First-principles data

With r2SCAN meta-GGA, we obtain for NbIr2Co (space group P4/mmm) an elastic Debye temperature of 465.9 K.

Calculations on tetragonal Cs5AuO2Se (space group P4/mmm, #123) with DFT (PBEsol) yield an energy of formation of -1.07 eV per atom.

With SevenNet-l3i5 (machine-learned potential), we obtain for monoclinic BaCa3Sn2Sb4 (space group C2, #5) a volume of 32.1 Å³ per atom.

With HSE06 hybrid DFT, we obtain for trigonal Ni2CoCuSn4 (space group P-3m1, #164) an energy of formation of -0.06 eV per atom.

Calculations on rhombohedral Nb4WSe10 (space group R3m, #160) ((0001) biaxial strain, ε = +1.5%) with r2SCAN+rVV10 yield a volume of 22.3 Å³ per atom.

With MACE-MPA-0 (machine-learned potential), we obtain for trigonal KAgRuCl6 (space group P312, #149) a shear modulus (Hill average) of 3.78 GPa, a Young's modulus (Hill average) of 10.23 GPa, an elastic constant C11 of 23.92 GPa, an elastic constant C12 of 14.72 GPa, an elastic constant C13 of 7.02 GPa and an elastic constant C33 of 11.55 GPa.

Calculations on rhombohedral C3H12InN (space group R3m, #160) with HSE06+D3(BJ) (remark: doubtful) yield a hole mass (harmonic mean over directions) of 2.756 m_e.

Calculations on YPdP (space group P-6m2) with HSE06 hybrid DFT yield a calculated band gap of 0.00 eV.